Calculated properties

wurtzite Ga₀.₇₅Sc₀.₂₅N doped with 2.08% La on the cation sites, stress-free, Ga₃₅Sc₁₂LaN₄₈ SQS supercell, one configuration, monodomain by HSE06 (remark: the same calculation in r2SCAN+rVV10 missed its lab check) => d33 8.9 pm/V, d31 -3.5 pm/V, d15 -3.7 pm/V, piezoelectric strain coefficient d33,f of a laterally clamped film, along c 5.74 pm/V
HfO₂:Ce in the polar orthorhombic phase at 6.25% cation substitution, the dopants filling adjacent (010) cation planes in turn, no applied stress, Hf₃₀Ce₂O₆₄ model cell, single-domain crystal, axis convention: 1 the longest axis, 3 parallel to P on the fluorite-referenced branch by r2SCAN (remark: not checked against measurements) => d33 -2.0 pm/V, d31 -3.6 pm/V, d32 -1.7 pm/V, d15 -3.0 pm/V, d24 6.6 pm/V, piezoelectric strain coefficient d33,f of a laterally clamped film, along c -3.62 pm/V
polar orthorhombic (Pca21) ZrO2 with uncompensated vacancies on 4.69% of the O sites, stress-free, Zr32O61 cell, single domain, axis 1 the long one and 3 along the polarization as counted from fluorite by PBEsol (remark: not checked against measurements) => d33 -5.8 pm/V, d31 -0.7 pm/V, d32 -2.7 pm/V, d15 -2.6 pm/V, d24 9.2 pm/V, piezoelectric strain coefficient d33,f of a laterally clamped film, along c -7.02 pm/V
polar Pca2₁ phase of ZrO₂ with 3.12 cat.% Sn, zero external stress, one Zr₃₁SnO₆₄ SQS supercell, one domain, index 1 for the long axis and 3 for the polar axis, pointing along P relative to fluorite by r2SCAN (remark: not checked against measurements) => d33 -2.4 pm/V, d31 -5.7 pm/V, d32 -2.9 pm/V, d15 -4.9 pm/V, d24 7.8 pm/V, piezoelectric strain coefficient d33,f of a laterally clamped film, along c -4.65 pm/V
Zn-substituted wurtzite AlN, 6.25% on cation sites, with 2.08% of N sites vacant to compensate, stress-free, Al₄₅Zn₃N₄₇ SQS supercell, one configuration, monodomain by r²SCAN+rVV10 (remark: this method missed its lab check) => d33 5.8 pm/V, d31 -2.3 pm/V, d15 -2.9 pm/V, piezoelectric strain coefficient d33,f of a laterally clamped film, along c 4.45 pm/V
nitrogen-doped polar orthorhombic Hf₀.₅Zr₀.₅O₂ (space group Pca2_1), N on 9.38% of anion sites, compensating V_O on 4.69% of O sites, zero external stress, one Hf₁₆Zr₁₆O₅₅N₆ SQS supercell, one domain, index 1 for the long axis and 3 for the polar axis, pointing along P relative to fluorite by r²SCAN+rVV10 (remark: not checked against measurements; a more distorted form of the stress-free polar phase is lower) => d33 -1.4 pm/V, d31 0.4 pm/V, d32 -1.9 pm/V, d15 0.6 pm/V, d24 8.3 pm/V, piezoelectric strain coefficient d33,f of a laterally clamped film, along c -1.93 pm/V
Li and B co-doped wurtzite ZnO (16.7% and 16.7% of cation sites, respectively), stress-free, Zn₃₂Li₈B₈O₄₈ SQS supercell, one configuration, monodomain by PBEsol (remark: the same calculation in r2SCAN+rVV10 missed its lab check) => d33 13.7 pm/V, d31 -5.9 pm/V, d15 -9.0 pm/V, piezoelectric strain coefficient d33,f of a laterally clamped film, along c 8.12 pm/V
wurtzite AlN doped with 20.8% B on the cation sites, stress-free, Al₃₈B₁₀N₄₈ SQS supercell, one configuration, monodomain by LDA (remark: the same calculation in r2SCAN+rVV10 missed its lab check) => d33 4.4 pm/V, d31 -1.8 pm/V, d15 -1.8 pm/V, piezoelectric strain coefficient d33,f of a laterally clamped film, along c 3.26 pm/V
polar orthorhombic (Pca21) HfO2 with Ta on 3.12% of the cation sites and N on 1.56% of the anion sites, stress-free, one quasi-random Hf31TaO63N cell, single domain, axis 1 the long one and 3 along the polarization as counted from fluorite by r2SCAN (remark: not checked against measurements) => d33 -1.4 pm/V, d31 -4.1 pm/V, d32 -1.8 pm/V, d15 -3.5 pm/V, d24 6.8 pm/V, piezoelectric strain coefficient d33,f of a laterally clamped film, along c -3.02 pm/V
w-AlN with 41.7% Sc on the cation sublattice, ordered as complete columns parallel to c, Al₂₈Sc₂₀N₄₈ supercell, cell relaxed to zero stress, no domain walls by PBEsol => d33 51.0 pm/V, d31 -17.4 pm/V, d15 -2.2 pm/V, piezoelectric strain coefficient d33,f of a laterally clamped film, along c 20.69 pm/V
Zn and Ta co-doped wurtzite GaN (16.7% and 8.33% of cation sites, respectively), stress-free, Ga₃₆Zn₈Ta₄N₄₈ SQS supercell, one configuration, monodomain by r²SCAN+rVV10 (remark: this method missed its lab check) => d33 3.7 pm/V, d31 -1.7 pm/V, d15 -3.1 pm/V, piezoelectric strain coefficient d33,f of a laterally clamped film, along c 2.64 pm/V
wurtzite AlN with Mg on 4.17% of the cation sites and Si on 4.17% of the cation sites, stress-free, one quasi-random Al44Mg2Si2N48 cell, single domain by r²SCAN+rVV10 (remark: this method missed its lab check) => d33 5.2 pm/V, d31 -2.1 pm/V, d15 -2.6 pm/V, piezoelectric strain coefficient d33,f of a laterally clamped film, along c 3.97 pm/V